amorphous ZnSnO3 network, one H2 molecule, guest stationary in the most stable position of one cell, its centre 2.42 Å from the nearest atom of the empty glass, nearest guest–host pair H–O at 2.18 Å | r2SCAN+rVV10 (remark: a learned potential made the glass; for the intact gas, which may also react with the glass) | highest harmonic frequency of the guest (host atoms fixed) 4260 cm^-1 | guest harm. vib. freq. (2nd highest, glass fixed) 610 cm^-1 | 3rd highest harmonic vibrational wavenumber of the guest in the rigid glass 540 cm^-1 | 4th highest harmonic frequency of the guest (host atoms fixed) 530 cm^-1 | 5th highest harmonic frequency of the guest (host atoms fixed) 410 cm^-1 | 6th highest harmonic frequency of the guest (host atoms fixed) 370 cm^-1
4H-silicon carbide [P63mc, No. 186], magnesium-carbon pair (Mg_Si–C_Si), 4H polytype, charge +1, spin 3/2, on the hexagonal site of Si and the quasi-cubic site of Si, about Cs symmetry, nucleus: Si with 4 C at 1.87 to 1.88 Å, 1.87 Å from the atom with the most spin | HSE06 (remark: the isotropic part lacks core polarization) | isotropic hyperfine interaction with the ²⁹Si nucleus 10.4 MHz | axial component b of the ²⁹Si hyperfine tensor (A∥ = a + 2b) 0.24 MHz
BN [F-43m], As on N's site at the perfect screw dislocation, Burgers vector 1/2⟨110⟩, line along ⟨110⟩, lowest core structure found, one defect per 10.2 Å of line | r²SCAN (remark: this method missed its lab check in Si) | dislocation binding energy for a Fermi level 1.66 eV above the valence band maximum, positive if attractive 1.16 eV | dislocation binding energy for a Fermi level 3.68 eV above the valence band maximum, positive if attractive 1.25 eV
sphalerite-type ZnS with Mg occupying 16.7% of the cation sublattice, stress-free, Zn40Mg8S48 SQS supercell, one configuration | r2SCAN+rVV10 (remark: the same calculation in HSE06 missed its lab check) | calculated electronic band gap (counting any defect levels) 2.89 eV
non-crystalline In-Ga oxide of metal composition In:Ga = 3:1, O vacancy holding one H (charge -1; with two electrons trapped on metals) | r²SCAN (remark: not checked against measurements; a learned potential made the glass; without the cell's charged background, about 0.2 eV higher per unit of positive charge; with the core hole its sign may differ; most sites may ionize in a larger cell; some sites aren't minima in HSE06; some sites include a lasting rearrangement of the glass; most sites are probably less stable than at charge +1) | defect-induced change in the average initial-state 1s binding energy of the same oxygen atoms within 4 Å of the defect (mean across 18 sites) -0.06 eV | defect-induced change in the average initial-state 1s binding energy of the same oxygen atoms within 4 Å of the defect (minimum across 18 sites) -0.28 eV | O 1s core-level shift ΔEB in the initial-state approximation, averaged over all O within 4 Å of the defect and referenced to those atoms without the defect (highest value among 18 sites) 0.26 eV
Bi3SbTe6 [R-3m, No. 166], arsenic interstitial defect (As_i), ordered phase of the alloy | HSE06 (remark: a lower state may be missing; spin-orbit coupling matters here, and is left out; this method missed its lab check) | transition level ε(+3/+1) measured from the VBM 0.43 eV | transition level ε(+3/+1) measured down from the CBM 0.29 eV | transition level ε(+1/-1) measured from the VBM 0.44 eV | transition level ε(+1/-1) measured down from the CBM 0.28 eV
monoclinic HfO2(-111) hydroxylated to 2.3 bridged and 2.3 terminal OH groups/nm², N atom (bonded to 2 C and Sn, and to Hf of the surface; one of 2 alike) of intact adsorbed Sn(NMe2)4, at a coverage of 0.76/nm² | HSE06 ΔSCF on r2SCAN+rVV10 geometries (remark: its lab check passed, but had no case like this; at best metastable, as a reacted form is lower) | N 1s core ionization energy (relative to the vacuum level of the surface with no adsorbate, calibrated using one experimental peak) 403.31 eV
short-circuited Pt(110)/HfO2(001)/Pt(110) capacitor with a monoclinic (P21/c) film, 8 cation planes, film clamped to the polar phase's lattice, twofold axis a along the polar phase's long axis, fcc Pt strained to the film, abrupt single-domain model | LDA on r2SCAN+rVV10 geometries (remark: the same calculation in HSE06 missed its lab check; the electrode is strained by up to 6.2%; an electrode reconstructed) | (φn,top + φn,bottom)/2 1.85 eV | average p-type Schottky barrier height of the two interfaces 2.11 eV
Sc at the Σ5 (001) twist grain boundary in bcc Mo, one segregated atom for every 0.99 nm² of boundary | PBEsol (remark: the same calculation in r2SCAN missed its lab check) | ΔE_seg for the most stable segregation site, bulk Mo substitutional reference (negative = attractive) -0.33 eV
wurtzite GaN [P63mc], Be on Ga's site next to F on N's site, charge -1, C1 but nearly Cs symmetry, local vibrational mode: the highest of 4 | r²SCAN (remark: may lie within the host's longitudinal optical band) | mode frequency (harmonic) 754 cm^-1
clean Ag(111) single-crystal surface, ordered monolayer of the phosphonic acid C2H7O3P (R-PO(OH)2 → RPO3H* + ½ H2, R = ethyl) | r2SCAN+rVV10 on rev-vdW-DF2 geometries (remark: this kind of calculation missed its lab check) | surface density that minimises the energy per adsorbed molecule (3.47, 3.97 and 4.63 compared) 3.97 molecules/nm²
amorphous In-Ga oxide (In:Ga = 2:1), In atom (bonded to 6 O at 2.12 to 2.34 Å), defect-free, quenched sample 8 | r²SCAN (remark: such values missed their lab check, which had only other elements; a learned potential made the glass) | nuclear quadrupole interaction constant C_Q(¹¹⁵In) -218 MHz | EFG asymmetry parameter η 0.31
α-AlF3(01-12) with one added AlF3 unit, ligand transfer F* + Ga(CH3)3 → CH3* + GaF(CH3)2, which hands CH3 to the added Al atom (originally bonded to 5 F), 1.92 nm² cell | r2SCAN+rVV10 | product-state length of the new C-Al bond 1.91 Å
alpha-quartz germanium dioxide, boron-for-germanium substitution (B_Ge), net magnetization 2 μB (q = +1), 1 μB (q = 0), metastable geometry for q = 0 | DD-r2SCAN (remark: the same atoms are lower as another defect) | generalized coordinate change ΔQ, charge states +1/0 4.82 amu^½ Å | peak atomic displacement for the +1/0 charge-state pair 0.52 Å
reaction Rh(acac)(cod)* → Rh(CH3C(O)CHC(CH2)O)(cod)* + H* on Rh(111) precovered with 5.1 O per nm², 1.57 nm² cell, acac: acetylacetonate, cod: 1,5-cyclooctadiene | r2SCAN+rVV10//rev-vdW-DF2 (remark: the same calculation in rev-vdW-DF2 missed its lab check on clean surfaces' barriers; any barrier to entering the layer is left out; the slab's lower magnetic state isn't used) | ETS relative to the gas-phase reactant -2.09 eV
the reaction Ni(CO)4* → Ni(CO)3* + CO* on Si-terminated NiSi2(111) precovered with 15.6 Si per nm², 1.15 nm² cell | RPBE//rev-vdW-DF2 (remark: it binds differently on the clean surface) | coverage-induced shift of the transition-state energy from its clean-surface value, both relative to the gas phase 0.09 eV